DFT results

With HSE06, we obtain for RuCu3Ni5 [Imm2] (remark: doubtful: the cell isn't fully relaxed) a heat of formation of 0.0 eV atom⁻¹.

Calculations on SnHf₃O₈ [#215] with HSE06 yield a heat of formation of -3.2 eV atom⁻¹.

With PBEsol, we obtain for Sc10FeRu [P-1] a heat of formation of -0.1 eV atom⁻¹.

With r²SCAN+D3(BJ), we obtain for ordered Al₀.₁In₀.₃Ga₀.₆P [#1] (remark: doubtful: it includes the strain energy of another functional's geometry) a heat of formation of -0.5 eV atom⁻¹.

With PBEsol, we obtain for CaTl2I4 [C2/m] a heat of formation of -1.2 eV atom⁻¹.

With MS-B86bl, we obtain for ordered Hf₀.₇₅Zr₀.₂₅CoNiZn [#215] (remark: doubtful: it includes the strain energy of another functional's geometry) a heat of formation of -0.3 eV atom⁻¹.

With PBEsol, we obtain for PdNb₄Ta₅ [#123] a heat of formation of -0.1 eV atom⁻¹.

Calculations on Al₉W₂Ti [#69] with r²SCAN+SOC (remark: doubtful: it includes the strain energy of another functional's geometry) yield a heat of formation of -0.3 eV atom⁻¹.

Calculations on Al₄Co₈ScZr₃ [#221] with PBEsol yield a heat of formation of -0.5 eV atom⁻¹.

Calculations on Ru₈Ir [#139] with PET-OMat-S (machine-learned potential) yield a heat of formation of 0.1 eV atom⁻¹.

Calculations on Al₃Pd₁₂Nb [#123] with MS1 (remark: doubtful: it includes the strain energy of another functional's geometry) yield a heat of formation of -0.7 eV atom⁻¹.

With PET-OMat-S (machine-learned potential), we obtain for Rh₃Ta [#194] a heat of formation of -0.6 eV atom⁻¹.